DFT results

Compound & Symmetry & Case & Functional & Remark & Result \\
\hline
cubic GaP & F$\bar{4}$3m & anti-phase boundary on the (110) plane, offset in-plane from the ideal structure, free-electron density n$_{e}$ = 2×10²⁰/cm³ & HSE06 on r2SCAN geometries & not checked against measurements; the cell has little or no gap & fault energy per unit area 582 mJ/m² \\
gas-phase reaction Cu(P(CH3)3)Cp → Cu(P(CH3)3) + Cp & - & - & optB88-vdW//PBE0-D3(BJ) & not checked against measurements & reaction enthalpy at 298 K 330.1 kJ/mol \\
reaction Ti(CH3)2Cp2(g) + 3 Al(CH3)3(g) + 13/2 H2(g) → Al3Ti(s) + 2 CpH(g) + 11 CH4(g) & - & - & ωB97M-V with measured sublimation enthalpies and rev-vdW-DF2's formation energy of the solid & this method missed its lab check & enthalpy of reaction at 298 K -6.41 eV \\
diamond-cubic Ge & Fd$\bar{3}$m & substitutional S, charge state +1, 1 unpaired electron & r2SCAN meta-GGA & - & S off-site displacement Δr 0.02 Å \\
bare copper(111) & - & reaction [CH2O3S]H* + RuO4 → [CH2O3S]ORuO2(OH)* at a full inhibitor layer of methanesulfonic acid (bound by MeSO3H → CH3SO3* + ½ H2; 5.4 per nm²), 10 Pa gas pressure, 1.48 nm² cell & transition-state theory on optB88-vdW//r2SCAN+rVV10 & not checked against measurements; an unconfirmed saddle; the adsorbed precursor is ionized, so this holds only at about one per cell; the reference layer relaxed to a lower form; with estimated vibrations & log10 of net reaction events per site per second at 150 °C, disregarding competing reactions -9.8; log10 of net reaction events per site per second at 250 °C, disregarding competing reactions -7.9; log10 of net reaction events per site per second at 350 °C, disregarding competing reactions -6.6 \\
5-layer WSe$_{2}$ slab with the stacking sequence AbA BcB AbA CaC AcA & - & stacking listed bottom to top, anions in uppercase & r2SCAN+rVV10 & not checked against measurements & site-averaged electrostatic potential difference φ_5 − φ_4 (layers indexed bottom to top) -6.8 mV; Δn$_{e}$ transferred upwards from layer 4 to layer 5 0.11 ×10¹² cm⁻² \\
reaction SiH$_{4}$* + Cl* → SiH$_{3}$* + HCl* on the Si/Ti-terminated Ti$_{5}$Si$_{3}$(0001) surface & - & - & harmonic transition-state theory on RPBE//rev-vdW-DF2 & its magnetic state may differ from rev-vdW-DF2's; the program warned about an electronic state & log10 of the forward rate constant in s⁻¹ at 200 °C, per site at unit coverages -15.8; log10 of the forward rate constant in s⁻¹ at 300 °C, per site at unit coverages -10.5; log10 of the forward rate constant in s⁻¹ at 400 °C, per site at unit coverages -6.7 \\
cubic Al & Fm$\bar{3}$m & decohesion at a (111) layer of interstitial fluorine atoms, 1 F per 4 primitive in-plane unit cells (planar density 3.63 × 10¹⁴ cm⁻²), electrically neutral cell, cleaved between layers initially 2.30 Å apart, F on the relaxed fracture surface & r2SCAN meta-GGA & - & work function (of the face with F) 5.92 eV \\
cubic ZnSe & F$\bar{4}$3m & coherent twin boundary with (111) as the twin plane, rotational twin, 2% biaxial compressive strain in-plane & HSE06 on r2SCAN geometries & not checked against measurements & fault energy per unit area 4.2 mJ/m² \\
monoclinic HfZrO$_{4}$ & Pc & vacant O site next to a Mg substitutional on Hf, -2 charge state, polar o-phase, Hf and Zr ordered on alternate (001) planes, O site with O–Hf = 2.13–2.25 Å (×2) and O–Zr = 2.13–2.26 Å (×2) & r2SCAN meta-GGA & such values missed their lab check, which had only other elements; the frozen core may make Hf's shifts 10 to 20% too large & Hf 4f initial-state CLS (binding-energy scale, perfect-crystal reference) of one atom at a distance of 2.7 Å from the defect centre -0.75 eV \\
Ag_5 cluster on Si(111):H with each top-layer Si atom bonded to one H & - & lowest-energy structure found, unreacted with the surface & rev-vdW-DF2 & the same calculation in r2SCAN+rVV10 missed its lab check; rests on an intact structure that is metastable against reacting with the surface; a cluster changed between flat and heaped in this method; the flat form isn't level & dissociation energy for loss of one atom as an isolated adatom 1.26 eV \\
amorphous phase of In-Ga-Zn-O with 1:2:1 cation stoichiometry & - & metal with a share of the trapped electrons at an O vacancy holding one H (charge -1; with two electrons trapped on metals) & LAK ΔSCF on r2SCAN geometries & not checked against measurements; a learned potential made the glass; without the cell's charged background, about 0.2 eV higher per unit of positive charge; some sites may ionize in a larger cell; some sites aren't minima in HSE06; some sites include a lasting rearrangement of the glass; most sites are probably less stable than at charge +1 & average Ga 2p binding energy shift for 8 sites occupied by Ga, with respect to the Ga average in the defect-free film -0.70 eV; Ga 2p XPS binding-energy shift from the element's average in the defect-free film (lowest of 8 sites occupied by Ga) -1.17 eV; highest Ga 2p core-level shift among 8 Ga sites, relative to the mean Ga 2p binding energy of the defect-free film -0.40 eV; average In 3d binding energy shift for 11 sites occupied by In, with respect to the In average in the defect-free film -0.52 eV; In 3d XPS binding-energy shift from the element's average in the defect-free film (lowest of 11 sites occupied by In) -0.89 eV; highest In 3d core-level shift among 11 In sites, relative to the mean In 3d binding energy of the defect-free film -0.28 eV \\
defective SrTiO$_{3}$ in the perovskite structure with 1 O vacancy and 1 Ti-site Ca per 4 f.u. & - & most stable arrangement identified, unstressed, Cm (No. 8), pseudo-cubic frame a ≤ b ≤ c, mechanically clamped monodomain at 0 K & r2SCAN+rVV10 with PBEsol's Born charges and ε∞ & this method missed its lab check; the perovskite cell is partly reconstructed; the cell is polar, so this may be a frozen ferroelectric's response; omits the quantum motion that keeps real SrTiO3 non-polar & b-axis relative permittivity between −1 and +1 MV/cm 50.5; b-axis induced polarization at E = 1 MV/cm (stiffer bias polarity) 4.19 μC/cm2; energy-storage density W at E = 1 MV/cm (E ∥ b, stiffer polarity) 2.03 J/cm³; electric-field-induced polarisation under 1 MV/cm in the more polarisable sense of the b axis 4.57 μC/cm2; energy-storage density W at E = 1 MV/cm (E ∥ b, softer polarity) 2.26 J/cm³ \\
antipolar orthorhombic (Pbca) HfO2 with Si on 6.25% of the cation sites & - & clamped to the polar phase's (001) plane at -2% biaxial strain, in its own lowest orientation, one quasi-random Hf30Si2O64 cell & r2SCAN meta-GGA & not checked against measurements & min(a$_{pc}$, b$_{pc}$, c$_{pc}$) 4.897 Å; pseudocubic lattice parameter b$_{pc}$, with a$_{pc}$ ≤ b$_{pc}$ ≤ c$_{pc}$ 5.093 Å; pseudocubic long-axis length 5.192 Å \\
Mo(CO)5 on the (110) surface of molybdenum & - & - & RPBE//rev-vdW-DF2 & the same calculation in rev-vdW-DF2 missed its lab check & formation energy (reference phases: Mo(s), CH$_{4}$(g), H$_{2}$O(g), H$_{2}$(g)) 7.60 eV \\
cubic CoSi$_{2}$ & Fm$\bar{3}$m & isolated [110] wire in vacuum, 0.87 nm in diameter,, 18 atoms per unit cell, composition Co$_{6}$Si$_{12}$ & PBEsol on rescaled r2SCAN geometries & - & g(E$_{F}$), electronic density of states per atom at the Fermi level 0.383 states/(eV atom) \\
β-Si$_{3}$N$_{4}$(0001) slab capped with 6.0 NH$_{2}$/nm² and 6.0 NH/nm² & - & etch step (*N)2(*NH)TiF + HF(g) + H2O(g) → (*N)2TiF2···*NH2 + H2O(g) (HF adding across the Ti-N back bond (to *NH), with H2O as the proton's relay; Ti in place of the reacting Si atom), in-plane cell area of 1.50 nm² & transition-state theory on HSE06-D3(BJ)//r2SCAN+rVV10 & r2SCAN+rVV10 missed its lab check on barriers; a lower path may exist & log10 of the elementary-step rate constant in s⁻¹ from the adsorbed state at T = 25 °C -1.6; log10 of the elementary-step rate constant in s⁻¹ from the adsorbed state at T = 250 °C 4.4; log10 of the elementary-step rate constant in s⁻¹ from the adsorbed state at T = 600 °C 7.6 \\
In-Ga-O in the amorphous phase (In:Ga at. ratio 3:1) & - & In atom (bonded to 6 O at 2.10 to 2.41 Å) (the lower in coupling of 2 such), no defects, quench #4 & r2SCAN meta-GGA & such values missed their lab check, which had only other elements; a learned potential made the glass & C_Q(¹¹⁵In) -136 MHz; η$_{Q}$ 0.47 \\
Ti(N(CH3)2)2Cp adsorbed on Al-terminated γ-TiAl(110) & - & - & rev-vdW-DF2 & - & Bader charge on the adsorbate (net) -0.68 e; adsorption-induced work function change at a coverage of one adsorbate per 1.83 nm² -0.66 eV; highest unscaled harmonic adsorbate frequency ω$_{max}$ 3161 cm-1 \\
dissociative attachment process e + ZrO(OH)$_{2}$ → O + Zr(OH)$_{2}$⁻ in the gas phase & - & - & ωB97M-V//ωB97X-D3(BJ) & not checked against measurements & thermochemical threshold at 0 K 6.86 eV \\
monoclinic InGaZnO$_{4}$ & P2/m & Cr substitutional on Ga, ordered cation arrangement, most stable geometry at each charge q & DD-r2SCAN & not checked against measurements & charge-state +1 relaxation volume, Fermi level pinned to the valence band edge 1.0 Å3; ΔV$_{rel}$ (q = +1, E$_{F}$ = E$_{C}$) 4.7 Å3 \\
single Ru atom on a freestanding hexagonal-phase SiO$_{2}$ bilayer, pristine & - & - & RPBE on r2SCAN+rVV10 geometries & the same calculation in r2SCAN+rVV10 missed its lab check & depth of the deepest binding site below the free-atom energy (positive if bound) -0.24 eV; E$_{TS}$ (through-sheet penetration, free atom = 0) 0.65 eV \\
freestanding ZrO$_{2}$ membrane with (011) faces and 8 cation layers, derived from the polar oIII polymorph (Pca2_1) & - & polar c axis, 1 × (3 O → 2 N) per 38 Å² cell on each surface & PBEsol on r2SCAN+rVV10 geometries & not checked against measurements; it may have no barrier to the lower form; only metastable & vacuum level difference between the polar faces (positive minus negative) -0.88 eV \\
O vacancy decorated with 2 F atoms near the amorphous SiO$_{2}$/amorphous InGaZnO$_{4}$ interface & - & z = 1.2 Å into amorphous InGaZnO$_{4}$, with z = 0 at interface 2 & r2SCAN meta-GGA & one site in one model; shallow levels aren't counted & lowest-formation-energy charge state across the whole amorphous InGaZnO$_{4}$ band gap 0.00 e \\
hexagonal Ta$_{2}$AlC & P6$_{3}$/mmc & Cu diffusion by exchange with a vacancy, substitutional on the Al site, paired with V_Al & RPBE on r2SCAN geometries & the same calculation in r2SCAN missed its lab check & activation energy of diffusion at a fixed vacancy concentration 0.77 eV \\
α-SnO & P4/nmm & Pb on Sn's site, with the pure elements as reservoirs & rev-vdW-DF2 with HSE06 band edges & an unsure finite-size correction; not checked against measurements & formation energy for E$_{F}$ in the middle of the band gap 0.42 eV; most stable charge state with the Fermi level at midgap 0.00 e \\
dissociation of NCl$_{2}$Br into NClBr and Cl in the gas phase & - & - & ωB97M-V//ωB97X-D3(BJ) & not checked against measurements & bond dissociation energy (BDE) at 0 K 1.55 eV \\
a stack of WS2, MoS2 and WS2 (bottom to top) in AbA BcB AbA stacking & - & sites lettered from the bottom, anions in capitals, strained to a common lattice & optB86b-vdW & not checked against measurements & interlayer spacing between layers 1 and 2 from the bottom (nearest atomic planes) 3.051 Å; interlayer spacing between layers 2 and 3 from the bottom (nearest atomic planes) 3.051 Å \\
cubic Ir & Fm$\bar{3}$m & substitutional-interstitial Ti-N pair (Ti on the Ir site), 108-site supercell, pair separation 3.22 Å, 2 common host neighbors, N coordinated by 4 Ir & r2SCAN meta-GGA & - & shortest N-Ir interatomic distance 1.90 Å \\
4-formula-unit SrTiO$_{3}$ perovskite supercell with 1 Zr substituted for Ti & - & (111) film at -2% biaxial strain, space group P1, pseudocubic axes a ≤ b ≤ c, single domain at 0 K and fixed strain & DFT-LDA & the same calculation in r2SCAN+rVV10 missed its lab check; for one orientation of the dopants; seems to include a switch that may be irreversible; the cell is polar, so this may be a frozen ferroelectric's response; r2SCAN+rVV10 missed a lab check of how strain shifts anatase's soft mode; omits the quantum motion that keeps real SrTiO3 non-polar & through-thickness polarization induced by a 1 MV/cm field (polarity with the stronger response) 20.19 μC/cm2; energy-storage density W at 1 MV/cm normal to the film in the softer sense 4.19 J/cm³ \\
aqueous cleavage of the Si-O bond of SiF2-O in the ring SiF2O(SiH2O)4 (a cluster model of SiO2) by OH⁻ & - & plus 3 explicit H2O, etchant conc. 1 M, proceeding associatively & ωB97M-V/SMD//B3LYP-D4 & this method missed its lab check & electronic energy of the pre-reaction complex with respect to the separated reactants -36.1 kJ/mol; E$_{elec}$ rel. to isolated reactants (INT, adduct) -149.6 kJ/mol; ΔE(TS2, Si–O cleavage) relative to separated reactants -75.5 kJ/mol; electronic energy change from the isolated reactants to the product complex -139.6 kJ/mol \\
CH$_{3}$CH(CH$_{2}$)CH$_{3}$ detachment step on Al–Ir-terminated IrAl(110) (AlCp(CH$_{3}$CH(CH$_{2}$)CH$_{3}$)2* → AlCp(CH$_{3}$CH(CH$_{2}$)CH$_{3}$)* + CH$_{3}$CH(CH$_{2}$)CH$_{3}$*) & - & - & optB88-vdW//rev-vdW-DF2 & the same calculation in rev-vdW-DF2 missed its lab check & activation energy from the adsorbed reactant 0.50 eV; E$_{TS}$ relative to the gas-phase reactant -2.50 eV \\